Simulation summary

* GeSi2 (P3m1): PW91 volume 21.5 Å³/atom
* ordered Cd0.5Zn0.5SnO3 (R3, rhombohedral), R3 order with 50% unlike pairs: MACE-MPA-0 (machine-learned potential) volume 12.8 Å³/atom
* ReS2TaTe2 (P-6m2, hexagonal): r2SCAN+D3(BJ) density of states within about 0.2 eV of the Fermi level 1.008 states/eV per atom
* ordered W0.5Mo0.5Se2, two-dimensional crystal, -1.6% biaxial strain in its plane: r2SCAN meta-GGA electron affinity 3.75 eV